formula & space group & theory & result \\
\hline
ScTaRh$_2$Bi$_2$ & Pmn2$_1$, orthorhombic & r2SCAN & energy above hull 3 meV/atom; cohesive energy 5.17 eV/atom; density 11.1 g/cm³; formation energy with spin-orbit coupling -0.548 eV/atom \\
Tb$_2$CoGa$_8$ & P4/mmm, tetragonal & r2SCAN & absorption of a small sphere in water (400 to 700 nm) 11 μm²/μm³; absorption of a small sphere in water (700 to 1350 nm) 3.9 μm²/μm³ \\
MnThI$_6$ & P$\bar{3}$1m, trigonal & HSE06 & calculated band gap 3.0 eV \\
HgZn3Te4 & Pmn21 & r2SCAN with spin–orbit coupling & valence spin splitting 0.00 meV; valence spin splitting coefficient α 0.08 eV Å; conduction spin splitting 0.00 meV; conduction spin splitting coefficient α 0.21 eV Å \\
HfRhPt$_4$ & C2/m, monoclinic & r2SCAN & unscreened plasma energy of free electrons 4.71 eV; least unscreened plasma energy over polarisations 4.23 eV; plasmonic quality −ε1/ε2 at 633 nm 0.43; sunlight absorbed by an opaque piece 33 %; daylight through a 10 nm film 21 %; width of hyperbolic range 0.00 eV \\
CsRb$_2$Au$_3$ & P4/mmm, tetragonal & r2SCAN shifted to the HSE06 gap & refractive index at 589 nm (across c) 3.14; refractive index at 589 nm (along c) 3.27 \\
ZrNi$_5$Pt$_6$ & Cmmm, orthorhombic & r2SCAN & states at Fermi level with spin-orbit coupling 0.88 per eV per atom; cohesive energy with spin-orbit coupling 5.30 eV/atom \\
PtPS & Pbcn & r2SCAN+rVV10 & calculated least direct gap 1.94 eV; calculated band gap with spin-orbit coupling 1.68 eV \\
C$_{10}$H$_8$Br$_2$Cl$_2$CuN$_2$ & P2$_1$/c, monoclinic & r2SCAN+rVV10 & electrons per atom (filled shells, C 2p) 2.8; band centre from the valence band top (filled shells, C 2p) -5.56 eV; electrons per atom (filled shells, Br 4p) 5.0; band centre from the valence band top (filled shells, Br 4p) -2.73 eV; electrons per atom (filled shells, Cl 3p) 5.6; band centre from the valence band top (filled shells, Cl 3p) -1.73 eV \\
FeIn$_2$AlO$_6$ & R3, rhombohedral & r2SCAN+U & hole mass (in the ab plane) 4.9 m_e; hole mass (along c) 5.6 m_e \\
La$_4$YAu$_5$ & P4/mmm, tetragonal & r2SCAN & shear modulus 21.3 GPa; Young's modulus 58.3 GPa; Poisson ratio 0.37; density 10.4 g/cm³; hydrostatic bulk modulus 75.4 GPa; universal anisotropy index 0.03 \\
Hf$_2$CrGe$_2$ & P4/mbm, tetragonal & r2SCAN & calculated band gap 0.0 eV \\
PdAu6Zn8 & R-3 & r2SCAN & mean Bader basin volume (Pd) 18.1 Å³; mean Bader basin volume (Au) 22.2 Å³; mean Bader basin volume (Zn) 13.6 Å³ \\
La$_2$Rh$_2$AsPO$_2$ & P4mm, tetragonal & r2SCAN & elastic constant (C11) 192 GPa; elastic constant (C12) 58.8 GPa; elastic constant (C13) 72.8 GPa; elastic constant (C33) 125 GPa; elastic constant (C44) 43.7 GPa; elastic constant (C66) 43.5 GPa \\
C$_{14}$H$_{14}$S$_2$ & P2$_1$/c, monoclinic & r2SCAN+rVV10 & mean Bader basin volume (C) 10.9 Å³; mean Bader basin volume (H) 6.2 Å³; mean Bader basin volume (S) 25.0 Å³ \\
La$_2$Pd$_3$Ge & Fmmm, orthorhombic & r2SCAN & nearest neighbours (Pd–Ge) 2.47 Å; nearest neighbours (La–Pd) 3.20 Å \\
CaAu$_7$Zn$_5$ & Imm2, orthorhombic & r2SCAN & resistivity times mean free path along worst axis 14.9 ×10⁻¹⁶ Ω m² \\
NiIrO$_4$ & P2/c, monoclinic & r2SCAN+U & distance to the next valence band of its spin 0.00 eV \\
Ge$_3$SeS$_2$ & P2$_1$/m, monoclinic & HSE06 & calculated least direct gap 1.28 eV; calculated band gap with spin-orbit coupling 0.89 eV \\
Ca8Rh2Zn & Cm & r2SCAN & states at the Fermi level 0.57 per eV per atom \\
Ni2NbIn & Fm-3m & r2SCAN & mean Bader charge (Ni) -0.62 e; mean Bader charge (Nb) 1.10 e; mean Bader charge (In) 0.15 e \\
Tl3La2BiTe6 & C2/m & r2SCAN+rVV10 & mean Bader basin volume (Tl) 32.6 Å³; mean Bader basin volume (La) 23.9 Å³; mean Bader basin volume (Bi) 27.1 Å³; mean Bader basin volume (Te) 44.4 Å³ \\
Ti$_3$Fe$_8$Sn & R3m, rhombohedral & HSE06 & calculated band gap 0.0 eV \\
BaPdAgSb$_2$ & I$\bar{4}$m2, tetragonal & r2SCAN+rVV10 & permittivity at 633 nm (ε1) 1.0; permittivity at 633 nm (ε2) 12 \\